First-principles data

(0 1 0) SnAg2SSe2 surface (space group Cmc21), 10.9 Å film
functional: rMS-RPBEl
remark: doubtful: it includes the strain energy of another functional's geometry
specific surface energy: 0.12 J/m²

(1 0 0) Ru2LaGeSi surface (space group I4mm), 6.3 Å film
functional: HSE
computed bandgap energy: 0.00 eV